According to hybrid DFT (HSE06), K3Yb(OH)6 [#15] has a calculated minimum direct energy gap of 5.36 eV.
According to r²SCAN+U+rVV10, Ca4HfO6 [#167] (no spin) has an enthalpy of formation of -3.37 eV per atom.
At the r²SCAN+rVV10 level, Hf3TiGe7TcF32 [#8] shows an enthalpy of formation of -2.93 eV per atom.
According to DFT (r2SCAN), GdHf3Ti8O23Cl [#1] has a density ρ of 5.67 g/cm³, a formation energy with respect to competing phases of 83 meV atom⁻¹ and a cohesive energy per atom of 6.90 eV per atom.
At the r²SCAN+rVV10 level, Cs2GeTe3 [#12] shows a density ρ of 4.54 g/cm³, a formation energy with respect to competing phases of 14 meV atom⁻¹ and a cohesive energy per atom of 2.99 eV per atom.
According to DFT (r2SCAN), Zr2NbVSi2 [#115] has a calculated E_g of 0.00 eV.
According to DFT (r2SCAN), the (101) facet of Be2InSi2N5 [#5] (another cut) (remark: may be polar) has a γ_surf of 2.34 J m-2.
At the DFT (r2SCAN) level, TiGaAl2 [#139] shows an enthalpy of formation of -0.44 eV per atom.
At the DFT (r2SCAN) level, Ba5Ir2O12 [#166] shows an atomic volume of 16.0 Å³/atom.
According to a fit to the RPA's screening (on r²SCAN's bands), SrCaSi [#62] has a range-separation parameter of the model dielectric function of 1.15 Å⁻¹.
According to DFT (r2SCAN), Pb2Al2O5 [#55] has a magnetic moment of 0.00 μB per atom.
According to DFT (r2SCAN), the (131) facet of SrAl3 [#63] has a work function Φ of 3.74 eV.
At the r²SCAN+rVV10 level, the (111) facet of Ga2Al2GeSb2Te [#5] (remark: may be polar) shows a γ_surf of 0.79 J m-2.
At the DFT (r2SCAN) level, WMo7Re [#12] shows an atomic volume of 15.6 Å³/atom.
According to r²SCAN+rVV10, the (01-12) surface of CdCN2 [R-3m] has an ionisation energy of 5.00 eV.
At the r²SCAN+rVV10 level, Mg3CdS4 [#65] shows a magnetic moment of 0.00 μB per atom.
According to DFT (r2SCAN), ZnAl2SnN4 [#82] has an atomic volume of 11.8 Å³/atom.
At the DFT (PBEsol) level, YZrN2 [#166] shows an enthalpy of formation of -1.90 eV per atom.
According to DFT (r2SCAN), the (110) facet of CoSbTe [#31] (slab: large) has a r²SCAN adsorption energy of H of -0.16 eV, a r²SCAN adsorption energy of Cl of -0.62 eV and an E_ads(H) − E_ads(Cl) (r2SCAN) of 0.46 eV.
As measured, PbBi2S4 (galenobismutite, Pnma) has a bulk modulus of 43.9 GPa (single crystal, single-crystal X-ray diffraction). According to r²SCAN+rVV10, PbBi2S4 [#166] has a bulk modulus B_0 of 39 GPa.
At the DFT (r2SCAN) level, the (110) facet of CaIrGe3 [#223] shows a γ_surf of 1.05 J m-2.
At the an optimally tuned hybrid (PBE-based) level, Na2Pb2TeSe2 [#166] shows an optimally tuned α_SR of 24.4 % and a quadratic spread of the Wannier function used to tune the functional of 5.49 Å².
At the DFT (r2SCAN) level, the (100) surface of CuV4S8 [F-43m] shows a γ_surf of 0.25 J m-2.
According to DFT (r2SCAN), CoOsO4 [#12] has a formation energy with respect to competing phases of 21 meV atom⁻¹.
According to DFT (r2SCAN), the (010) facet of litidionite (KNaCuSi4O10) has a γ_surf of 0.59 J m-2.
According to DFT (r2SCAN), Sm2OS2 [#14] has a modulus of rigidity of 43 GPa and an E-modulus of 112 GPa.
At the DD-r²SCANH with spin-orbit coupling level, Cu2Al2Te3S [#5] shows a DD-r2SCANH minimum direct gap minus fundamental gap of 0.00 eV.
At the hybrid DFT (HSE06) level, Zn2TiO4 [#148] shows a magnetic moment of 0.00 μB per atom.
At the r²SCAN+rVV10 level, MgHg2Cd2Se5 [#119] shows an atomic volume of 28.1 Å³/atom.
At the DFT (r2SCAN) level, Tl4In2Cr3HfTi2Se16 [#5] shows a density ρ of 5.99 g/cm³, a formation energy with respect to competing phases of 40 meV atom⁻¹, a cohesive energy per atom of 3.74 eV per atom and a total DOS at the Fermi energy of 0.27 per eV per atom.
According to QSGW, NH4RbCd2F6 [#31] has a smallest direct gap from quasiparticle self-consistent GW of 9.12 eV.
When LaAsO4 (P21/c) is measured, the formation enthalpy is -1556.9 kJ/mol (298 K). At the DFT (r2SCAN) level, LaAsO4 [I41/a] shows an enthalpy of formation of -2.60 eV per atom.